Simulation summary

Compound  Space group  System  Functional  Remark  Result
scandium trialuminide  Pm-3m  free-standing 1.18 nm thick (111) film, 5 atomic layers, with 3.5 Cl atoms/nm² adsorbed in an ordered layer on the top face  RPBE on rescaled r2SCAN geometries  this method missed its lab check on elements' work functions  (Φ_top + Φ_bottom)/2 4.30 eV
amorphous SiO2 with 4.1×10¹⁴ OH/cm²  -  reaction O-H* + InCp → O-In* + CpH (InCp = (cyclopentadienyl)indium) at a full inhibitor layer of (dimethylamino)trimethylsilane (bound by SiMe3(NMe2) + H* → SiC3H9* + C2H7N; 2.8 per nm²), 1.45 nm² cell, gas at 10 Pa  transition-state theory on r2SCAN+rVV10  not checked against measurements; one patch of a glass that a learned potential made; the slab has a lower form; with estimated vibrations  Arrhenius activation energy Ea with the adsorbed state as initial state, T = 250 °C 1.40 eV; log10 of the pre-exponential factor for the reaction from the adsorbed state in s⁻¹ at 250 °C 13.1; base-10 logarithm of the unimolecular rate constant from the adsorbed state in s⁻¹ at 250 °C -0.4; log10 of the reverse rate constant in s⁻¹ at 250 °C 2.1; log10 of the reactive uptake coefficient at 250 °C -13.4
diamond cubic elemental silicon  -  vacancy-Li pair (v(Si)–Li(i)), net spin 3 μB at charge 0 and 2 μB at charge -1  HSE06  the spin is unsure; such values missed their lab check  E_rel (q = 0, from the q = -1 geometry) 0.17 eV; SHR in charge state 0, from the geometry of charge state -1 9.0; effective phonon energy at charge 0, 0/-1 configuration coordinate 19 meV; E_rel (q = -1, from the q = 0 geometry) 0.18 eV; SHR in charge state -1, from the geometry of charge state 0 8.3; effective phonon energy at charge -1, 0/-1 configuration coordinate 22 meV
one nitrogen atom introduced into the amorphous TiSi structure  -  in one cell, at the most stable site, with nearby atoms Si 1.80, Ti 2.06, Ti 2.07, Ti 2.19, Ti 2.19, Ti 2.35 Å away, without zero-point energy  r2SCAN  not checked against measurements; a learned potential made the glass  energy change per atom on dissolving from N2 gas into the most stable site -2.34 eV
aqueous cleavage of the Si-N bond of Si(SiH3)(NH2)2-NHSiH3 (a cluster model of silicon-rich nitride) by H3PO4  -  3 further explicit waters, etchant at 1 mol/L, associative path  ωB97M-V/SMD//B3LYP-D4  this method missed its lab check  ΔEel(separated reactants → reactant complex) -77.4 kJ mol⁻¹; ΔEel (separated reactants → INT1 adduct) -145.6 kJ mol⁻¹; second-step (2 H transfers) transition-state electronic energy relative to the reactants at infinite separation -93.2 kJ mol⁻¹; INT2 (adduct) electronic energy relative to infinitely separated reactants -118.7 kJ mol⁻¹; TS3 electronic energy relative to the sum of the isolated reactant energies (3-fold H transfer) -72.5 kJ mol⁻¹; electronic energy of the third intermediate (an adduct) with respect to the isolated reactants -130.5 kJ mol⁻¹
clean amorphous InGaZnO4 surface  -  etch step HF(g) → F (on 1 In and 1 Zn) + H (on 1 O) (HF splitting its H-F bond, starting over In and O), 1.16 nm² cell  RPBE//r2SCAN+rVV10  not checked against measurements; one patch of a glass that a learned potential made  E_ads before reaction (negative = bound) -0.36 eV; ΔE_rxn (separated reactants → product) -0.97 eV
SiH3SiH2 adsorbed on Ru(0001) precovered with 1.9 acac per nm²  -  1.59 nm² cell, acac: acetylacetonate  RPBE//rev-vdW-DF2  the same calculation in rev-vdW-DF2 missed its lab check on clean surfaces; an adsorbate has partly split; an adsorbed state may be short-lived; the clean surface's cell may differ in width  ΔE_ads relative to the clean surface (positive = weaker adsorption) 0.45 eV
the gas-phase reaction SiH3(nBu) → SiH2 + butane  -  -  transition-state theory on PBE0-D3(BJ)  not checked against measurements  log10 of the high-pressure-limit rate constant in s⁻¹ at 200 °C -17.4; log10 of the high-pressure-limit rate constant in s⁻¹ at 300 °C -11.9; log10 of the high-pressure-limit rate constant in s⁻¹ at 400 °C -8.1
second intermediate in the aqueous cleavage of the Si-H bond of Si(GeH3)F2-H (a cluster model of SiGe) by HF2⁻  -  3 further explicit waters, etchant at 1 mol/L, associative path; at this point: adduct  ωB97M-V/SMD//B3LYP-D4  -  Si–H(leaving group) Wiberg bond index 0.78; charge of the central Si in Knizia's intrinsic atomic orbital scheme 1.48 e; q_IAO(leaving H) -0.30 e
polar dissociation of an isolated WH2Cl2 molecule to WHCl2⁺ and H⁻ by electron impact  -  -  ωB97M-V//ωB97X-D3(BJ)  not checked against measurements  thermodynamic threshold (T = 0 K) 10.33 eV
cubic Y2O3  Ia-3  Cu on Y's site, in its lowest form at each charge  HSE06  the supercell may bias an open shell's anisotropy; not checked against measurements  slope of the defect formation energy versus biaxial strain in the (001) plane (tensile positive) for charge state 0 117 meV/%; rate of change of the formation energy with uniaxial-stress tensile strain along [110], q = 0, lowest value over orientations 32 meV/%; rate of change of the formation energy with uniaxial-stress tensile strain along [110], q = 0, highest value over orientations 62 meV/%
dissociation of adsorbed Al(CH2CHCH2)Cl into adsorbed Al(CH2CHCH2) and Cl on the Al/Co-terminated CoAl(110) surface  -  -  optB88-vdW//rev-vdW-DF2  the same calculation in rev-vdW-DF2 missed its lab check  activation energy from the adsorbed reactant 0.38 eV